Computed values

formula  space group  method  elastic Debye temperature [K]
In₃PAs₂  Imm2  SevenNet-0 (machine-learned potential)  213.4
ThAl3  P63/mmc  DFT-PBEsol  320.3